DFT results

optB88-vdW run on ZnAu2SiTe4 (I-4, tetragonal) finished: ΔH_f = -0.12 eV/atom
SevenNet-0 (machine-learned potential) run on Heusler SnFeCo2 (Fm-3m, cubic) finished: ΔH_f = -0.07 eV/atom
MACE-MPA-0 (machine-learned potential) run on Nb6IrNi intermetallic (Pm-3, cubic) finished: ΔH_f = -0.26 eV/atom
hybrid DFT (HSE06) run on HfZrMoPd (P4mm) finished: ΔH_f = -0.47 eV/atom
DFT-PBEsol run on hafnium ruthenium carbide Hf2Ru6C (Fm-3m, cubic) finished: ΔH_f = -0.34 eV/atom
MACE-MPA-0 (machine-learned potential) run on ordered AuIn0.5Al0.5SSe (P1, triclinic) finished: ΔH_f = -0.45 eV/atom
MACE-MPA-0 (machine-learned potential) run on MoPt2 intermetallic (I4/mmm, tetragonal) finished: ΔH_f = -0.25 eV/atom
DFT-PBEsol run on ordered Ba1.5Sr0.5HfSe2S2 (P1, triclinic) finished: ΔH_f = -1.77 eV/atom
DFT-PBEsol run on Cr4Te5Se3 (R3) finished: ΔH_f = -0.20 eV/atom
MACE-MPA-0 (machine-learned potential) run on ordered Sr1.5Ca0.5Pt2Ga (C2, monoclinic) finished: ΔH_f = -0.87 eV/atom
WC run on scandium indium aluminum nitride Sc3InAl2N6 (P-3m1, trigonal) (remark: doubtful: it includes the strain energy of another functional's geometry) finished: ΔH_f = -1.63 eV/atom
optB88-vdW run on CuGeSb (P2_13, cubic) (remark: doubtful: it includes the strain energy of another functional's geometry) finished: ΔH_f = 0.24 eV/atom
DFT (r2SCAN) run on BeGeAs2 (I-42d) finished: ΔH_f = -0.25 eV/atom
rev-vdW-DF2 run on ZrPt2S2Se4 (P3m1) (remark: doubtful: it includes the strain energy of another functional's geometry) finished: ΔH_f = -0.78 eV/atom
hybrid DFT (HSE06) run on AgGeNO (Pmmn, orthorhombic) (remark: doubtful: it relaxed to a cell whose proportions differ from the given one's by over 8%) finished: ΔH_f = -0.15 eV/atom
PET-OMat-S (machine-learned potential) run on Ga6NP5 (Pmm2, orthorhombic) finished: ΔH_f = -0.35 eV/atom
DFT-PBEsol run on BaCaAg4Sn4 (Cmmm) finished: ΔH_f = -0.38 eV/atom
SevenNet-l3i5 (machine-learned potential) run on calcium mercury selenide CaHgSe2 (R-3m, rhombohedral) finished: ΔH_f = -0.95 eV/atom
DFT (LDA) run on YScGa2 intermetallic (Amm2, orthorhombic) finished: ΔH_f = -0.68 eV/atom
hybrid DFT (HSE06) run on ordered Ta1.5Nb0.5VC3 (P4mm, tetragonal) finished: ΔH_f = -0.62 eV/atom
MACE-MPA-0 (machine-learned potential) run on magnesium rhodium boride MgRh3B (Amm2, orthorhombic) finished: ΔH_f = -0.39 eV/atom
DFT (r2SCAN) run on NiRu intermetallic (P4/mmm, tetragonal) finished: ΔH_f = 0.18 eV/atom
PET-OMat-S (machine-learned potential) run on Y3IrNi2Al3 (P-62m) finished: ΔH_f = -0.70 eV/atom
DFT-PBEsol run on strontium niobium oxide SrNb2O6 (C2/m, monoclinic) finished: ΔH_f = -2.92 eV/atom
HSE06+D3(BJ) run on gallium sulfide Ga2S3 (Cmc2_1, orthorhombic) finished: ΔH_f = -0.86 eV/atom; vs lab value: Ga2S3 (Cc): formation enthalpy -516.3 kJ/mol (298 K)
PBEsol+SOC run on TaW3 (P2/m) (remark: doubtful: it includes the strain energy of another functional's geometry) finished: ΔH_f = -0.07 eV/atom
r²SCAN+rVV10 run on ZnSeO4 (I4_1/a, tetragonal) finished: ΔH_f = -1.02 eV/atom; vs lab value: ZnSeO4 (phase not stated): formation enthalpy -1.16 eV/atom
vdW-DF2 run on Hf5InPt4 intermetallic (C2/m, monoclinic) (remark: doubtful: it includes the strain energy of another functional's geometry) finished: ΔH_f = -0.70 eV/atom
hybrid DFT (HSE06) run on GaAlBeTe3Se (P1, triclinic) finished: ΔH_f = -0.58 eV/atom
PET-MAD-S 1.6 (machine-learned potential) run on ordered Mg1.5Cd0.5Pd3Si (R3m, rhombohedral) finished: ΔH_f = -0.64 eV/atom
PET-OMAD-S (machine-learned potential) run on calcium iridium gallium silicide CaIrGaSi (R3m, rhombohedral) finished: ΔH_f = -0.63 eV/atom
LAK run on PbW4La2SiGe2C2 (I4mm, tetragonal) (remark: doubtful: it includes the strain energy of another functional's geometry) finished: ΔH_f = -0.12 eV/atom